Relaxed structures from a DFT study of Ge on Hf's site near the interface of amorphous HfO2 on amorphous InGaZn4O7

They can include metastable forms and reference structures, such as a clean host or a free molecule. Learned potentials proposed many of the starting structures, and made any amorphous part.

A periodic cell (Ga11GeHf39In11O157Zn44, charge +1, net moment 1 μB), relaxed in r2SCAN:
263
Lattice="11 0 0 0 11 0 0 0 26.5684" pbc="T T T"
O 4.408 8.605 0.103
O 2.967 6.456 0.646
O 10.958 7.11 0.561
In 1.473 2.53 0.852
O 6.769 8.957 0.924
O 9.713 9.483 0.906
Zn 7.341 7.098 1.125
Zn 0.118 10.805 1.057
O 1.898 9.989 1.229
O 6.174 5.539 1.31
Zn 2.876 8.366 1.42
Zn 5.891 1.792 1.458
O 1.292 4.486 1.47
O 5.185 10.97 1.513
In 7.981 10.492 1.617
O 10.844 1.573 2.027
Zn 4.421 5.984 1.976
Zn 3.322 0.052 2.097
Zn 10.144 7.901 2.197
O 7.781 1.433 2.311
O 2.616 1.837 2.468
Zn 5.534 9.124 2.521
O 5.358 3.258 2.564
O 8.881 4.111 2.681
Zn 6.907 4.352 2.705
Ga 9.281 2.348 2.79
O 8.405 7.24 2.793
O 4.216 7.792 2.848
Zn 1.454 5.168 3.226
O 3.437 5.41 3.611
O 0.093 6.492 3.644
O 7.033 9.939 3.591
Zn 0.969 1.824 3.715
In 3.717 3.198 3.752
O 10.252 9.164 3.91
O 3.964 10.555 3.958
In 9.018 5.698 4.13
Zn 5.759 0.22 4.375
O 1.7 3.514 4.428
O 9.939 1.853 4.523
Zn 8.203 8.708 4.521
O 7.067 4.854 4.629
Ga 3.607 7.04 4.588
O 2.174 8.34 4.551
Zn 10.132 10.919 4.75
Ga 0.388 7.936 4.762
O 5.019 2.039 5.026
O 1.258 0.275 5.068
Ga 2.734 10.019 5.152
Zn 6.365 3.33 5.488
O 8.242 7.171 5.683
O 5.038 7.363 5.694
Zn 1.025 4.677 5.913
O 10.025 4.937 5.86
Zn 9.547 3.042 6.116
Zn 6.501 6.113 6.097
O 8.864 10.321 6.1
O 2.363 6.077 6.264
O 5.992 10.818 6.368
Ga 1.17 1.332 6.622
O 0.061 7.889 6.559
O 7.753 2.384 6.736
Zn 5.359 8.957 6.742
Zn 4.681 1.286 6.776
Ga 7.676 0.46 6.932
O 0.46 2.983 6.904
O 5.328 4.471 6.886
O 3.299 9.464 6.859
O 2.847 1.099 7.345
In 9.441 6.544 7.329
Zn 10.222 9.525 7.383
Zn 3.686 5.274 7.464
Zn 1.981 7.644 7.522
O 0.018 0.318 7.649
O 7.603 5.492 7.985
In 6.557 3.623 8.434
O 6.338 8.325 8.355
Ga 2.655 10.439 8.435
O 5.208 1.986 8.529
O 7.659 0.244 8.746
Zn 0.61 3.837 8.705
O 10.645 5.514 8.725
O 1.391 9.094 8.736
O 9.4 8.348 8.763
O 2.576 4.128 8.876
O 3.487 6.901 8.853
Zn 3.292 2.334 9.202
Ga 0.175 0.904 9.401
Zn 4.628 8.379 9.453
In 6.716 6.45 9.603
O 4.144 10.25 9.61
Zn 5.707 0.497 9.663
O 1.989 0.769 9.732
O 10.557 2.568 9.756
In 7.742 9.332 9.804
O 5.332 4.877 10.043
In 10.98 8.903 10.318
O 10.044 10.834 10.334
Zn 8.275 1.34 10.391
O 7.327 3.085 10.438
In 3.28 5.488 10.417
Ga 10.26 5.85 10.46
O 8.411 6.077 10.895
O 6.066 8.002 10.862
O 3.999 2.112 11.063
O 0.535 7.022 11.057
O 6.925 10.962 11.11
Zn 5.52 3.327 11.377
O 8.958 8.826 11.534
In 3.105 0.057 11.55
Zn 8.399 4.219 11.636
Zn 10.784 2.57 11.73
O 10.402 4.489 11.749
O 1.545 9.644 11.768
O 2.262 4.639 12.072
O 3.767 6.841 12.13
Zn 2.118 7.885 12.073
Zn 9.427 10.613 12.217
O 9.083 1.592 12.302
Zn 2.639 2.724 12.419
O 1.153 1.485 12.459
Zn 8.305 7.325 12.537
Ga 5.172 7.997 12.543
O 4.625 9.771 12.55
Zn 6.303 10.795 12.924
Zn 0.582 5.457 13.019
O 5.096 4.036 13.2
O 3.696 0.984 13.509
O 6.533 7.076 13.459
O 8.174 4.109 13.589
Zn 3.482 5.227 13.569
O 6.453 1.648 13.727
O 1.407 7.167 13.73
Ga 8.19 2.262 13.798
Zn 0.925 0.169 13.851
O 9.616 6.625 13.865
O 10.188 10.026 13.899
Zn 6.467 5.099 14.019
Zn 10.765 8.173 14.239
O 2.799 3.263 14.403
O 7.095 9.673 14.371
Hf 4.755 2.291 14.649
Zn 4.038 10.314 14.556
O 0.081 4.168 14.723
O 4.49 8.322 14.757
O 2.074 9.934 14.945
O 9.004 1.422 15.21
Ge 1.308 3.01 15.315
Hf 9.337 5.25 15.337
O 3.122 5.87 15.411
Hf 2.546 7.809 15.357
Hf 8.745 10.312 15.402
O 0.845 1.343 15.541
Hf 6.506 7.884 15.535
O 7.314 5.934 15.63
O 4.814 0.758 16.029
O 5.13 3.842 16.011
O 0.631 7.907 16.095
O 8.477 8.362 16.14
O 8.242 3.796 16.243
O 10.339 10.041 16.572
O 7.666 0.345 16.937
O 1.891 3.548 16.9
Hf 1.341 10.365 16.906
O 5.318 6.53 17.01
O 5.848 9.098 17.047
Hf 3.524 4.837 17.119
O 9.837 6.035 17.113
Hf 8.832 2.131 17.216
O 2.856 8.831 17.174
Hf 6.65 4.727 17.372
Hf 10.157 8.037 17.448
Hf 5.738 0.079 17.686
O 2.002 0.832 18.012
O 10.276 3.538 18.067
Hf 4.443 7.954 18.196
O 10.194 1.03 18.312
O 7.296 2.799 18.318
O 3.016 6.306 18.4
O 4.942 4.285 18.518
Hf 0.919 2.378 18.576
O 0.408 9.415 18.628
O 7.696 5.83 18.724
O 8.829 8.677 18.919
O 4.604 9.925 18.956
O 7.389 0.123 19.089
O 5.089 1.515 19.22
Hf 9.584 5.168 19.205
O 2.311 3.824 19.314
O 0.286 6.845 19.296
Hf 9.432 10.595 19.594
O 5.638 7.491 19.82
Hf 4.186 3.26 20.101
Hf 1.824 5.681 20.159
Hf 7.204 2.051 20.325
Hf 7.68 7.739 20.297
O 8.657 3.682 20.367
Hf 1.092 8.795 20.398
O 0.624 2.001 20.532
O 2.387 10.355 20.614
Hf 4.353 10.992 20.594
O 10.949 4.688 20.743
O 2.731 7.594 20.706
O 8.974 1.158 20.771
O 8.981 6.43 20.938
O 5.904 3.438 21.121
O 10.874 10.351 21.059
O 3.362 1.691 21.224
O 3.596 5.025 21.228
O 8.37 9.534 21.276
O 6.213 0.52 21.386
Hf 9.994 2.766 21.587
Hf 4.714 7.372 21.683
Hf 1.592 0.762 21.905
O 4.733 9.462 21.895
O 10.983 7.973 22.046
O 6.731 7.998 22.16
O 1.412 5.908 22.333
Hf 10.201 5.927 22.514
O 7.884 2.558 22.63
O 5.786 5.892 22.632
Hf 6.63 10.047 22.714
O 10.82 1.162 22.947
O 1.727 3.179 22.918
Hf 9.949 9.862 22.904
Hf 6.557 4.078 22.994
O 1.546 9.738 23.057
O 10.312 3.961 23.209
Hf 2.934 4.62 23.157
O 3.612 7.321 23.38
O 8.293 5.492 23.457
Hf 1.579 7.703 23.454
O 8.321 10.896 23.544
O 4.634 3.48 23.629
O 2.354 0.964 23.843
O 8.886 8.251 23.77
Hf 7.128 7.09 24.107
O 5.759 0.604 24.197
Hf 0.538 2.455 24.51
O 10.979 6.735 24.473
O 6.117 8.908 24.498
Hf 7.764 1.488 24.672
O 2.466 5.67 24.836
O 10.753 9.722 24.824
Hf 4.079 1.878 24.863
Zn 9.153 4.136 24.916
O 7.2 3.565 24.968
O 9.551 2.099 25.111
Hf 1.849 10.413 25.114
O 5.624 6.099 25.239
O 2.139 8.377 25.288
Hf 3.928 7.132 25.475
O 2.418 2.932 25.573
O 0.001 4.108 25.738
Hf 9.864 8.102 25.674
O 3.709 0.028 25.765
O 8.192 7.02 25.919
O 0.814 0.921 26.071
Hf 5.59 10.17 26.071
O 7.327 0.355 26.306
Zn 5.929 4.387 26.277
O 5.145 2.582 26.373
Hf 1.107 5.651 26.404

A periodic cell (Ga11GeHf39In11O157Zn44, charge +2), relaxed in HSE06:
263
Lattice="11 0 0 0 11 0 0 0 26.5684" pbc="T T T"
O 4.396 8.594 0.045
O 10.939 7.123 0.537
O 2.945 6.458 0.581
In 1.51 2.516 0.844
O 6.765 8.984 0.889
O 9.711 9.511 0.865
Zn 0.161 10.802 1.041
Zn 7.328 7.116 1.108
O 6.15 5.561 1.31
Zn 2.851 8.388 1.321
Zn 5.869 1.8 1.442
O 1.291 4.481 1.444
O 1.857 9.976 1.474
In 7.976 10.527 1.543
O 5.14 10.98 1.509
Zn 4.38 6.01 1.926
O 10.875 1.599 1.995
Zn 3.304 0.059 2.199
Zn 10.171 7.92 2.192
O 7.81 1.445 2.255
O 2.616 1.873 2.489
Zn 5.546 9.184 2.48
O 5.362 3.246 2.599
Ga 9.299 2.364 2.74
O 8.872 4.121 2.679
Zn 6.893 4.369 2.701
O 8.421 7.239 2.778
O 4.226 7.844 2.772
Zn 1.449 5.17 3.217
O 3.429 5.472 3.614
O 7.045 9.964 3.57
Zn 0.968 1.85 3.737
O 0.094 6.5 3.674
In 3.715 3.229 3.764
O 10.258 9.153 3.934
O 3.961 10.559 4.043
In 9.024 5.687 4.122
Zn 5.759 0.208 4.424
O 1.709 3.542 4.449
Zn 8.195 8.639 4.394
O 9.949 1.869 4.48
Ga 3.686 7.155 4.464
O 7.064 4.864 4.625
O 2.19 8.333 4.639
Zn 10.118 10.929 4.718
Ga 0.396 7.929 4.805
O 1.252 0.301 5.149
O 4.98 2.074 5.068
Ga 2.715 10.03 5.222
Zn 6.334 3.362 5.509
O 8.25 7.177 5.673
O 5.04 7.415 5.658
O 9.996 4.922 5.86
Zn 0.989 4.628 5.969
Zn 9.528 3.026 6.094
Zn 6.49 6.142 6.059
O 8.907 10.453 6.144
O 5.994 10.849 6.408
O 2.226 6.005 6.474
O 0.026 7.93 6.601
Ga 1.149 1.309 6.723
Zn 4.637 1.296 6.802
O 7.737 2.409 6.767
Zn 5.331 8.981 6.771
O 5.352 4.529 6.926
O 3.307 9.539 6.928
Ga 7.662 0.499 6.974
O 0.395 2.94 6.992
In 9.445 6.524 7.311
Zn 10.137 9.558 7.383
O 2.825 1.133 7.472
Zn 3.665 5.252 7.499
Zn 1.877 7.545 7.677
O 0.136 0.237 7.834
O 7.648 5.486 8.016
In 6.586 3.629 8.43
O 6.326 8.318 8.374
O 5.23 2.009 8.545
Ga 2.651 10.431 8.516
O 10.695 5.571 8.737
O 7.688 0.22 8.783
Zn 0.628 3.857 8.789
O 9.377 8.406 8.804
O 3.52 6.863 8.921
O 1.485 9.029 8.939
O 2.6 4.105 8.965
Zn 3.318 2.321 9.251
Ga 0.26 0.917 9.548
Zn 4.62 8.353 9.476
Zn 5.795 0.511 9.617
In 6.714 6.457 9.58
O 4.216 10.251 9.632
O 2.057 0.736 9.905
In 7.685 9.314 9.852
O 10.718 2.575 9.977
O 5.396 4.865 10.101
In 10.88 8.958 10.32
O 7.377 3.031 10.406
Zn 8.325 1.302 10.493
In 3.346 5.464 10.469
Ga 10.279 5.938 10.455
O 10.097 10.929 10.539
O 8.428 6.155 10.841
O 6.076 7.985 10.879
O 4.031 2.1 11.122
O 0.487 7.149 11.12
O 6.95 10.984 11.156
Zn 5.573 3.302 11.401
Zn 8.408 4.278 11.49
O 8.932 8.857 11.552
In 3.392 10.996 11.553
O 10.401 4.565 11.71
Zn 10.694 2.635 11.965
O 1.656 9.831 11.99
O 2.274 4.614 12.08
O 3.74 6.897 12.119
Zn 2.079 7.961 12.107
Zn 9.326 10.589 12.372
Zn 2.676 2.678 12.454
Zn 8.325 7.318 12.542
O 9.06 1.581 12.6
Ga 5.184 7.982 12.565
O 4.754 9.772 12.632
Zn 0.585 5.482 13.006
Zn 6.415 10.804 13.021
O 5.051 3.997 13.216
O 0.958 1.872 13.263
O 8.065 4.228 13.376
O 3.638 0.939 13.532
O 6.536 7.056 13.476
Zn 3.438 5.179 13.595
Zn 1.065 10.846 13.633
O 6.454 1.662 13.811
O 1.443 7.169 13.757
Zn 6.404 5.118 13.939
O 9.609 6.562 13.862
Ga 8.106 2.449 13.958
O 10.255 9.907 13.952
O 7.25 9.572 14.312
O 2.819 3.224 14.428
Zn 10.762 8.037 14.372
O 0.051 4.169 14.566
Hf 4.719 2.293 14.697
Zn 4.022 10.293 14.653
O 4.486 8.294 14.775
Ge 1.151 2.841 14.968
O 2.053 9.903 15.061
Hf 9.261 5.094 15.222
O 3.112 5.795 15.435
Hf 2.581 7.718 15.406
Hf 6.563 7.843 15.519
Hf 8.857 10.166 15.468
O 9.946 1.194 15.58
O 7.267 5.716 15.638
O 8.455 3.212 15.653
O 0.36 1.307 15.814
O 4.783 0.745 16.038
O 5.013 3.788 16.105
O 8.506 8.229 16.124
O 0.663 7.774 16.185
O 7.642 0.541 16.348
O 1.718 3.322 16.66
O 10.324 9.816 16.772
O 9.665 5.837 17.007
O 5.428 6.71 16.974
O 5.973 9.193 16.978
Hf 1.33 10.134 17.039
Hf 3.297 4.638 17.102
O 2.932 8.786 17.183
Hf 8.798 1.993 17.353
Hf 6.499 4.896 17.463
Hf 10.173 7.812 17.549
Hf 5.926 0.165 17.573
O 2.041 0.717 17.904
O 10.221 3.423 18.06
O 7.43 3.236 18.197
Hf 4.545 8.061 18.151
O 10.276 0.914 18.349
O 2.918 6.264 18.269
Hf 0.923 2.273 18.386
O 4.845 4.453 18.51
O 0.591 9.103 18.725
O 7.654 0.636 18.814
O 7.664 6.002 18.774
O 8.815 8.706 18.918
O 4.797 10.019 18.892
O 2.328 3.81 19.022
O 0.076 6.525 19.052
O 5.212 1.613 19.174
Hf 9.499 5.045 19.156
Hf 9.341 10.629 19.64
O 5.601 7.512 19.81
Hf 1.784 5.681 19.971
Hf 4.195 3.307 20.054
Hf 7.673 7.685 20.255
O 0.72 2.026 20.427
Hf 7.222 2.11 20.417
Hf 4.443 0.081 20.52
O 8.656 3.664 20.467
O 2.704 7.544 20.622
Hf 1.216 8.953 20.576
O 2.468 10.48 20.568
O 10.948 4.64 20.693
O 8.998 1.195 20.874
O 8.983 6.406 20.919
O 10.868 10.429 21.032
O 5.883 3.558 21.064
O 3.425 1.762 21.165
O 3.401 4.898 21.161
O 8.338 9.57 21.261
O 6.246 0.532 21.36
Hf 10.15 2.772 21.516
Hf 4.679 7.46 21.671
O 4.74 9.522 21.832
Hf 1.652 0.871 21.868
O 10.948 7.998 22.04
O 6.72 8.007 22.127
O 1.332 5.915 22.309
Hf 10.168 5.9 22.463
O 5.668 5.936 22.569
O 7.614 2.517 22.656
Hf 6.627 10.041 22.691
O 10.854 1.155 22.936
O 1.597 3.103 22.851
O 1.608 9.698 22.914
Hf 9.907 9.913 22.858
Hf 6.45 4.138 23.004
Hf 2.791 4.58 23.091
O 10.223 3.947 23.173
O 3.538 7.378 23.336
O 8.215 5.518 23.423
Hf 1.492 7.671 23.476
O 8.287 10.926 23.537
O 4.529 3.514 23.611
O 2.475 0.942 23.748
O 8.824 8.327 23.779
Hf 7.11 7.128 24.095
O 5.694 0.624 24.21
Hf 0.429 2.462 24.534
O 10.896 6.729 24.467
O 6.064 8.933 24.455
Hf 7.678 1.531 24.619
O 10.802 9.683 24.717
O 2.385 5.707 24.766
Hf 4.06 1.891 24.862
Zn 9.078 4.178 24.892
O 7.147 3.606 24.968
Hf 1.857 10.434 24.96
O 9.48 2.112 25.089
O 5.596 6.111 25.192
O 2.121 8.422 25.27
Hf 3.896 7.138 25.406
O 2.335 2.941 25.522
O 10.924 4.138 25.708
Hf 9.835 8.131 25.651
O 3.646 0.046 25.784
O 8.175 7.037 25.898
O 0.816 0.888 26.004
Hf 5.541 10.191 26.051
O 7.254 0.391 26.28
Zn 5.898 4.42 26.28
O 5.082 2.627 26.385
Hf 1.065 5.645 26.384

A periodic cell (Ga11GeHf39In11O157Zn44, charge +2), relaxed in HSE06:
263
Lattice="11 0 0 0 11 0 0 0 26.5684" pbc="T T T"
O 4.417 8.6 0.081
O 2.973 6.469 0.59
O 10.989 7.125 0.563
In 1.536 2.524 0.833
O 6.788 8.985 0.908
O 9.733 9.509 0.892
Zn 0.186 10.807 1.03
Zn 7.346 7.118 1.121
O 6.166 5.566 1.305
Zn 2.862 8.39 1.343
Zn 5.897 1.803 1.442
O 1.351 4.486 1.443
O 1.863 9.971 1.518
O 5.162 10.985 1.531
In 8.001 10.526 1.569
Zn 4.404 6.02 1.936
O 10.892 1.61 1.987
Zn 3.321 0.063 2.196
Zn 10.195 7.928 2.2
O 7.827 1.446 2.282
O 2.64 1.879 2.478
Zn 5.557 9.178 2.488
O 5.387 3.256 2.589
Ga 9.32 2.377 2.728
O 8.892 4.135 2.673
Zn 6.915 4.379 2.69
O 8.442 7.25 2.784
O 4.241 7.841 2.799
Zn 1.47 5.18 3.207
O 3.45 5.469 3.615
O 7.056 9.968 3.576
Zn 0.988 1.862 3.712
In 3.732 3.239 3.742
O 0.11 6.5 3.678
O 10.264 9.161 3.942
O 3.978 10.569 4.046
In 9.038 5.699 4.119
Zn 5.776 0.222 4.406
O 1.726 3.546 4.442
Zn 8.207 8.649 4.391
O 9.968 1.889 4.471
Ga 3.682 7.144 4.486
O 7.079 4.89 4.615
O 2.194 8.342 4.621
Zn 10.127 10.951 4.689
Ga 0.405 7.936 4.8
O 5.01 2.084 5.035
O 1.26 0.311 5.11
Ga 2.714 10.038 5.196
Zn 6.349 3.381 5.481
O 8.254 7.194 5.671
O 5.032 7.421 5.686
Zn 1.001 4.654 5.938
O 10.006 4.946 5.865
Zn 9.539 3.046 6.072
Zn 6.499 6.162 6.057
O 8.895 10.491 6.109
O 2.252 6.045 6.406
O 5.993 10.862 6.409
O 0.042 7.946 6.598
Ga 1.162 1.328 6.674
O 7.745 2.445 6.747
Zn 4.646 1.324 6.761
Zn 5.327 8.998 6.773
Ga 7.661 0.541 6.947
O 5.346 4.543 6.891
O 3.271 9.518 6.913
O 0.407 2.955 6.962
In 9.43 6.544 7.311
Zn 10.119 9.577 7.316
O 2.838 1.146 7.42
Zn 3.68 5.3 7.456
Zn 1.94 7.622 7.595
O 0.166 0.229 7.777
O 7.605 5.546 8.024
In 6.574 3.685 8.412
O 6.304 8.352 8.401
O 5.234 2.053 8.495
Ga 2.64 10.452 8.487
Zn 0.617 3.876 8.741
O 9.318 8.404 8.718
O 7.706 0.279 8.76
O 10.626 5.551 8.752
O 2.583 4.145 8.927
O 3.515 6.894 8.882
O 1.513 9.026 8.942
Zn 3.306 2.355 9.18
Ga 0.265 0.908 9.496
Zn 4.597 8.376 9.498
Zn 5.76 0.553 9.566
In 6.686 6.491 9.624
O 4.208 10.277 9.599
O 2.065 0.771 9.846
In 7.649 9.36 9.819
O 10.781 2.581 9.947
O 5.34 4.917 10.088
In 10.82 8.884 10.178
Zn 8.248 1.369 10.424
O 7.338 3.128 10.404
In 3.297 5.496 10.418
O 10.152 10.839 10.428
Ga 10.229 5.906 10.474
O 8.386 6.135 10.883
O 6.028 8.034 10.922
O 4.041 2.124 11.035
O 6.89 0.004 11.094
O 0.475 7.137 11.06
Zn 5.55 3.347 11.372
In 3.399 0.075 11.498
O 8.883 8.861 11.496
Zn 8.364 4.293 11.622
O 10.382 4.582 11.765
Zn 10.742 2.671 11.906
Zn 2.02 8.06 12.019
O 1.708 9.944 12.015
O 2.282 4.609 12.12
O 3.689 6.976 12.065
Zn 9.414 10.599 12.249
O 9.072 1.603 12.258
Zn 2.784 2.761 12.466
Zn 8.227 7.365 12.539
Ga 5.146 8.045 12.632
O 4.702 9.882 12.669
Zn 0.574 5.56 13.027
Zn 6.429 10.801 12.959
O 4.952 3.996 13.177
O 0.954 2 13.375
Zn 3.551 5.398 13.422
O 3.548 1.193 13.482
O 8.089 4.09 13.533
O 6.467 6.996 13.478
Zn 1.069 10.895 13.628
O 6.407 1.651 13.731
O 1.388 7.29 13.678
Ga 8.151 2.248 13.779
O 9.575 6.662 13.814
O 10.265 10.003 13.879
Zn 6.386 4.987 14.127
Zn 10.712 8.142 14.331
O 7.214 9.577 14.3
O 0.13 4.368 14.643
Zn 4.091 10.368 14.648
Hf 4.718 2.282 14.736
O 4.516 8.344 14.688
O 9.125 1.351 15.012
Ge 1.054 2.895 14.978
O 2.127 10.04 15.05
O 2.78 3.234 15.211
O 3.148 5.934 15.227
Hf 9.313 5.275 15.282
Hf 2.576 7.848 15.278
Hf 8.803 10.267 15.415
Hf 6.576 7.841 15.526
O 7.343 5.902 15.664
O 5.352 3.922 15.855
O 4.87 0.703 15.993
O 8.338 3.711 16.121
O 0.69 7.9 16.123
O 8.537 8.3 16.124
O 0.315 2.046 16.286
O 10.391 9.985 16.633
O 7.716 0.349 16.732
Hf 3.734 4.936 16.88
O 5.259 6.526 16.902
Hf 9.001 2.04 17.035
O 9.832 5.985 17.04
O 5.935 9.043 17.047
Hf 1.39 10.11 17.049
O 2.949 8.71 17.132
Hf 6.803 4.577 17.386
Hf 10.187 7.926 17.51
Hf 5.929 0.037 17.699
O 2.239 3.664 17.706
O 1.999 0.68 17.977
O 7.426 2.75 18.23
O 10.239 3.51 18.171
Hf 4.506 7.924 18.193
O 10.117 0.933 18.39
O 5.002 4.221 18.369
O 3.079 6.206 18.379
Hf 0.798 2.189 18.456
O 7.717 5.781 18.698
O 0.567 9.16 18.7
O 8.848 8.624 18.946
O 4.665 9.911 18.934
O 2.198 3.764 19.148
O 7.36 0.135 19.186
O 5.159 1.512 19.163
Hf 9.59 5.098 19.223
O 0.175 6.62 19.151
Hf 9.246 10.583 19.655
O 5.659 7.449 19.83
Hf 4.276 3.264 20.006
Hf 1.791 5.765 20.08
Hf 7.217 1.997 20.286
Hf 7.68 7.715 20.335
O 8.618 3.651 20.424
Hf 4.398 0.045 20.545
O 0.564 2.02 20.498
Hf 1.161 8.956 20.579
O 2.418 10.476 20.632
O 2.715 7.579 20.657
O 10.919 4.685 20.816
O 8.937 1.142 20.885
O 8.951 6.399 20.958
O 3.365 1.778 21.077
O 5.914 3.447 21.059
O 3.415 4.82 21.125
O 10.816 10.39 21.06
O 8.331 9.513 21.322
O 6.131 0.612 21.493
Hf 9.965 2.762 21.604
Hf 4.715 7.441 21.692
Hf 1.609 0.92 21.872
O 4.747 9.495 21.85
O 10.964 7.939 22.053
O 6.709 7.998 22.194
O 1.415 5.906 22.316
O 5.682 5.871 22.546
Hf 10.189 5.899 22.492
O 7.843 2.573 22.703
Hf 6.597 10.082 22.733
O 1.653 3.074 22.883
O 1.539 9.668 22.942
Hf 9.928 9.894 22.909
O 10.849 1.137 23.008
Hf 6.52 4.099 22.971
Hf 2.861 4.539 23.094
O 10.272 3.951 23.253
O 8.241 5.515 23.436
O 3.589 7.389 23.356
Hf 1.54 7.654 23.481
O 4.592 3.472 23.599
O 8.3 10.914 23.565
O 2.554 0.885 23.707
O 8.874 8.293 23.815
Hf 7.144 7.124 24.134
O 5.736 0.609 24.253
O 10.959 6.718 24.499
O 6.088 8.933 24.498
Hf 0.442 2.488 24.554
Hf 7.733 1.526 24.664
O 2.447 5.69 24.767
O 10.802 9.701 24.784
Hf 4.085 1.871 24.862
Zn 9.093 4.179 24.936
Hf 1.872 10.433 24.947
O 7.157 3.599 24.971
O 9.507 2.115 25.179
O 5.626 6.12 25.204
O 2.155 8.426 25.273
Hf 3.932 7.152 25.423
O 2.365 2.932 25.503
Hf 9.877 8.121 25.684
O 3.662 0.039 25.8
O 10.951 4.137 25.763
O 8.214 7.021 25.928
O 0.857 0.895 26.01
Hf 5.563 10.195 26.082
O 7.281 0.399 26.32
Zn 5.903 4.414 26.274
O 5.094 2.621 26.392
Hf 1.11 5.654 26.38
